HSE06@PBE run on In6Se5S, freestanding sheet (remark: doubtful) finished: electron affinity = 4.27 eV
PBE0@PBE run on InB7N8 (space group Cmm2, no. 35) finished: calculated smallest direct gap = 4.880 eV
DFT-PBE run on WSiC2 (space group P3m1, no. 156), P = 8 GPa finished: density of states within about 0.4 eV of the Fermi level = 0.327 states/eV per atom
DFT-r2SCAN run on alpha-aluminum trihydride, -1.6% equibiaxial strain in (0001) (remark: without LO-TO splitting) finished: top optical phonon = 2071 cm⁻¹